DFT results

reaction Ru(chd)(CO)3(g) + 2 [Al(CH3)2Cl]2(g) → RuAl2(s) + 2 Al(CH3)Cl2(g) + chd(g) + 3 CO(g) + 6 CH3(g), chd: 1,3-cyclohexadiene; ωB97M-V with measured sublimation enthalpies and rev-vdW-DF2's formation energy of the solid (remark: this method missed its lab check); reaction enthalpy at 298 K: 12.90 eV
reaction Ir(CH2CHCH2)3(g) + 21 N2O(g) → Ir(s) + 9 CO2(g) + 9/2 H2(g) + 21 N2(g) + 3 H2O(g); ωB97M(2) with measured sublimation enthalpies (remark: the same calculation in ωB97M-V missed its lab check); reaction enthalpy at 298 K: -63.81 eV
reaction Ta(N(CH3)2)5(g) + 3/2 [Al(N(CH3)2)3]2(g) → Al3Ta(s) + 9/2 HN(CH3)2(g) + 19/2 CH3NCH2(g) + 5/2 H2(g); ωB97M-V with measured sublimation enthalpies and rev-vdW-DF2's formation energy of the solid (remark: this method missed its lab check); reaction enthalpy at 298 K: 15.94 eV
the reaction Sc(MeCp)3(g) + 3/2 [AlCl3]2(g) + 3 H2(g) → Al3Sc(s) + 3 cyclo[C(CH2)CHCHCHCH](g) + 9 HCl(g); ωB97M(2) with measured sublimation enthalpies and rev-vdW-DF2's formation energy of the solid (remark: the same calculation in ωB97M-V missed its lab check); reaction enthalpy at 298 K: 16.77 eV
the reaction Mo((CH3)3CN)2Cl2(g) + 3 H2(g) → Mo(s) + 2 CH3CN(g) + 4 CH4(g) + 2 HCl(g); ωB97M-V with measured sublimation enthalpies (remark: this method missed its lab check); reaction enthalpy at 298 K: -0.48 eV
reaction Ir(acac)3(g) + Al(C2H5)3(g) → IrAl(s) + 3 CH2CCHCCH(g) + 3 C2H4(g) + 6 H2O(g), acac: acetylacetonate; ωB97M-V with measured sublimation enthalpies and rev-vdW-DF2's formation energy of the solid (remark: this method missed its lab check); reaction enthalpy at 298 K: 10.65 eV
the reaction Ru(CH2CHCH2)2(cod)(g) + 14 (CH3)2NNH2(g) → Ru(s) + 14 CH3NCH2(g) + 14 HCN(g) + 25 H2(g), cod: 1,5-cyclooctadiene; ωB97M(2) with measured sublimation enthalpies (remark: the same calculation in ωB97M-V missed its lab check); reaction enthalpy at 298 K: 18.54 eV
reaction Ti(N(CH3)2)4(g) + 2 SiHCl3(g) → TiSi2(s) + 4 CH3NCH2(g) + 6 HCl(g); CCSD(T) with measured sublimation enthalpies and rev-vdW-DF2's formation energy of the solid; reaction enthalpy at 298 K: 8.50 eV
reaction Rh(acac)3(g) + 3 AlH3(N(CH3)3)(g) → Rh(s) + 3 AlH2(acac)(g) + 3 N(CH3)3(g) + 3/2 H2(g), acac: acetylacetonate; ωB97M(2) with measured sublimation enthalpies (remark: the same calculation in ωB97M-V missed its lab check); reaction enthalpy at 298 K: -4.01 eV
reaction Ni(CH2CHCH2)2(g) + H2(g) → Ni(s) + 2 CH3CHCH2(g); ωB97M-V with measured sublimation enthalpies (remark: this method missed its lab check); reaction enthalpy at 298 K: -2.30 eV
reaction 1/2 [NiCl2]2(g) + 3/2 SiH4(g) → NiSi(s) + 1/2 SiCl4(g) + 3 H2(g); ωB97M-V with measured sublimation enthalpies and rev-vdW-DF2's formation energy of the solid (remark: this method missed its lab check); reaction enthalpy at 298 K: -3.34 eV
reaction 4 Al(C2H5)3(g) + TiCl4(g) → Ti(s) + 4 Al(C2H5)2Cl(g) + 4 C2H4(g) + 2 H2(g); ωB97M(2) with measured sublimation enthalpies (remark: the same calculation in ωB97M-V missed its lab check); reaction enthalpy at 298 K: 2.50 eV
the reaction Nb(N(CH3)2)5(g) + 2 SiH4(g) → NbSi2(s) + 5 HCN(g) + 13/2 H2(g) + 5 CH4(g); ωB97M-V with measured sublimation enthalpies and rev-vdW-DF2's formation energy of the solid (remark: this method missed its lab check); reaction enthalpy at 298 K: 2.32 eV
reaction Ni(dmap)2(g) + 2 SiH4(g) → NiSi2(s) + 2 CH3CHCHN(CH3)CH3(g) + 3 H2(g) + 2 H2O(g), dmap: 1-dimethylamino-2-propoxide; ωB97M(2) with measured sublimation enthalpies and rev-vdW-DF2's formation energy of the solid (remark: the same calculation in ωB97M-V missed its lab check); reaction enthalpy at 298 K: -0.39 eV
TaSi2(s) formation via TaCl5(g) + 13/2 SiHCl3(g) → TaSi2(s) + 9/2 SiCl4(g) + 13/2 HCl(g); CCSD(T) with measured sublimation enthalpies and rev-vdW-DF2's formation energy of the solid; reaction enthalpy at 298 K: 2.90 eV
reaction Co(tmeda)Cl2(g) + 3 SiH3N(CH3)2(g) → CoSi2(s) + tmeda(g) + 3 CH3NCH2(g) + SiCl2(g) + 6 H2(g), tmeda: tetramethylethylenediamine; ωB97M(2) with measured sublimation enthalpies and rev-vdW-DF2's formation energy of the solid (remark: the same calculation in ωB97M-V missed its lab check); reaction enthalpy at 298 K: 3.99 eV
reaction Rh(Me-amd)(CO)2(g) + [Al(CH3)2Cl]2(g) + 2 H2(g) → RhAl(s) + Al(Me-amd)Cl2(g) + 2 CO(g) + 4 CH4(g), Me-amd: N,N'-dimethylacetamidinate; ωB97M-V with measured sublimation enthalpies and rev-vdW-DF2's formation energy of the solid (remark: this method missed its lab check); reaction enthalpy at 298 K: -4.68 eV
growth of solid Ru2Si3 from vapor-phase reactants (2 RuH2(PF3)4 + 6 SiH2I2 → Ru2Si3 + 3 SiI4↑ + 8 PF3↑ + 8 H2↑); ωB97M(2) with measured sublimation enthalpies and rev-vdW-DF2's formation energy of the solid (remark: the same calculation in ωB97M-V missed its lab check); reaction enthalpy at 298 K: 1.63 eV
reaction 2 TiI4(g) + SiCl4(g) + 4 H2(g) → TiSi(s) + TiCl4(g) + 8 HI(g); ωB97M-V with measured sublimation enthalpies and rev-vdW-DF2's formation energy of the solid (remark: this method missed its lab check); reaction enthalpy at 298 K: 3.93 eV
the reaction Mo(C6H6)2(g) + Si2H6(g) → MoSi2(s) + 2 C6H6(g) + 3 H2(g); CCSD(T) with measured sublimation enthalpies and rev-vdW-DF2's formation energy of the solid; reaction enthalpy at 298 K: -3.79 eV
reaction Ir(acac)(CO)2(g) + 6 Al(CH3)2Cl(g) → IrAl3(s) + AlH2(acac)(g) + 2 AlCl3(g) + 6 C2H2(g) + 2 CO(g) + 11 H2(g), acac: acetylacetonate; ωB97M(2) with measured sublimation enthalpies and rev-vdW-DF2's formation energy of the solid (remark: the same calculation in ωB97M-V missed its lab check); reaction enthalpy at 298 K: 15.99 eV
reaction 3 AlH3(N(CH3)3)(g) + Ni(CH2CHCH2)2(g) → NiAl3(s) + 3 N(CH3)3(g) + 2 CH3CHCH2(g) + 7/2 H2(g); ωB97M-V with measured sublimation enthalpies and rev-vdW-DF2's formation energy of the solid (remark: this method missed its lab check); reaction enthalpy at 298 K: -3.42 eV
reaction 15 AlH3(N(CH3)3)(g) + 2 IrF6(g) → Ir2Al9(s) + 6 AlHF2(g) + 15 N(CH3)3(g) + 39/2 H2(g); CCSD(T) with measured sublimation enthalpies and rev-vdW-DF2's formation energy of the solid; reaction enthalpy at 298 K: -33.71 eV
the reaction Ir(EtCp)(cod)(g) + SiCl4(g) + 9/2 H2(g) → IrSi(s) + cyclo[C(CHCH3)CHCHCHCH](g) + 2 C2H4(g) + C2H2(g) + 2 CH4(g) + 4 HCl(g), cod: 1,5-cyclooctadiene; ωB97M-V with measured sublimation enthalpies and rev-vdW-DF2's formation energy of the solid (remark: this method missed its lab check); reaction enthalpy at 298 K: 3.98 eV
reaction Al(CH3CH(CH2)CH3)3(g) + Ni(EtCp)2(g) → NiAl(s) + 2 cyclo[C(CHCH3)CHCHCHCH](g) + 3 CH3C(CH2)CH3(g) + 5/2 H2(g); ωB97M(2) with measured sublimation enthalpies and rev-vdW-DF2's formation energy of the solid (remark: the same calculation in ωB97M-V missed its lab check); reaction enthalpy at 298 K: 3.23 eV
the reaction 5/3 Al(C2H5)3(g) + 1/2 [CoCl2]2(g) → CoAl(s) + 2/3 AlCl3(g) + 5 C2H4(g) + 5/2 H2(g); ωB97M(2) with measured sublimation enthalpies and rev-vdW-DF2's formation energy of the solid (remark: the same calculation in ωB97M-V missed its lab check); reaction enthalpy at 298 K: 0.75 eV
NbF5 + 5/3 SiH3CH3 → Nb + 5/3 SiF3CH3 + 5/2 H2 (solid Nb, all other species gaseous); CCSD(T) with measured sublimation enthalpies; reaction enthalpy at 298 K: -3.56 eV
reaction Pt(CH3)3Cp(g) + SiH4(g) → PtSi(s) + CpH(g) + 3/2 C2H4(g) + 3 H2(g); CCSD(T) with measured sublimation enthalpies and rev-vdW-DF2's formation energy of the solid; reaction enthalpy at 298 K: -1.77 eV
reaction 1/2 [Cu(iPr-amd)]2(g) + 25/6 [AlH(CH3)2]2(g) → CuAl2(s) + 1/3 Al(iPr-amd)(CH3)2(g) + 2/3 AlH2(iPr-amd)(g) + 16/3 Al(CH3)3(g) + 7/2 H2(g), iPr-amd: N,N'-diisopropylacetamidinate; ωB97M(2) with measured sublimation enthalpies and rev-vdW-DF2's formation energy of the solid (remark: the same calculation in ωB97M-V missed its lab check); reaction enthalpy at 298 K: 1.03 eV